DFT results

- CoIr [P6_3/mmc, #194], biaxially strained by +2.4% in the (0001) plane: PET-OMat-S (machine-learned potential) (remark: not the ground state) average volume per atom 13.4 Å³/atom